formula & space group & functional & theoretical fundamental gap from G0W0 without electron–hole interaction [eV] \\
\hline
Tl2Sr11Zn23O36 & P1 & G0W0 from r2SCAN, before the exciton & 2.75 \\
Sc2IF5 & Cmmm & G0W0 from r2SCAN, before the exciton & 5.48 \\
Sc3RhS6 & F222, No. 22 & G0W0 from r2SCAN, before the exciton & 1.87 \\
TiSn5O12 & P2/c, No. 13 & G0W0 from r2SCAN, before the exciton & 4.23 \\
Na3As & P63cm, No. 185 & G0W0 from r2SCAN, before the exciton & 1.10 \\
ZnGa2SiP4 & I-42m & G0W0 from r2SCAN, before the exciton & 2.30 \\
chalcopyrite-type ZnGeP2 & - & G0W0 from r2SCAN, before the exciton & 1.99 \\
Sn2(AsO4)(PO4)(OH)2·2H2O & P1, No. 1 & G0W0 from r2SCAN, before the exciton & 6.55 \\
LaTiSbO6 & P2/m, No. 10 & G0W0 from r2SCAN, before the exciton & 4.45 \\
Rb7Ga(BF4)Br7 & R3m, No. 160 & G0W0 from r2SCAN, before the exciton & 6.56 \\
BaInI3 & Pnma, No. 62 & G0W0 from r2SCAN, before the exciton & 4.67 \\
Sr5O4Te & Cmcm & G0W0 from r2SCAN, before the exciton & 3.57 \\